In the lab, NbS3 (distorted ZrSe3 type, P-1) shows a density of 4.143 g/cm³. Within vdW-DF-cx, monoclinic NbS3 (niobium trisulfide) (P2_1/m) is found to have a mass per unit volume of 4.43 g/cc and a DOS at E_F of 0.281 per eV per atom.
Experimentally, InS (Pnnm) has a density of 5.18 g/cm³. Within r2SCAN+rVV10, rhombohedral InS (indium monosulfide) (R3m) is found to have a mass per unit volume of 4.63 g/cc, a ΔE vs. competing phases of 14 meV atom⁻¹ and an atomisation energy per atom of 3.55 eV per atom.
Within r2SCAN+rVV10, orthorhombic Hf(CN2)2 (hafnium carbodiimide) (Pbcn) is found to have a mass per unit volume of 4.08 g/cc, a ΔE vs. competing phases of 47 meV atom⁻¹ and an atomisation energy per atom of 6.54 eV per atom.
When VO2 (P21/c) is measured, the density is 4.68 g/cm³. Within r2SCAN+U, tetragonal VO2 (vanadium dioxide) (I4/m) is found to have a mass per unit volume of 4.05 g/cc and a ΔE vs. competing phases of 13 meV atom⁻¹.